Computed values

r2SCAN ΔSCF on r2SCAN+rVV10 geometries predicts that a surface Ti atom (bonded to 5 N, and to F of the adsorbate; 0.1 Å below the adsorbate-free surface's top heavy atom; one of 2 alike) beside intact adsorbed CF3COOH on clean TiN(100) surface (at a coverage of 0.86/nm²) (remark: its lab check passed, but had no case like this; at best metastable, as a reacted form is lower) has a core-level Ti 2p3/2 binding-energy shift (relative to the substrate's own line) of -0.01 eV, an initial-state part of the Ti 2p3/2 shift (relative to the substrate's own line) of 0.07 eV and a final-state (screening) part of the Ti 2p3/2 shift (relative to the substrate's own line) of -0.08 eV.
PBEsol ΔSCF on r2SCAN+rVV10 geometries predicts that a surface Ti atom (bonded to 2 H and 8 Si, and to B of the adsorbate; 0.1 Å above the adsorbate-free surface's top heavy atom) beside reacted B2H6 (rearranged) on bare C54-phase TiSi2(001) (at a coverage of 0.64/nm²) (remark: its lab check passed, but had no case like this; the thin slab distorts; the surface is metastable, as it has a lower form; other products may be lower) has a core-level Ti 2p3/2 binding-energy shift (relative to the substrate's own line) of 0.72 eV.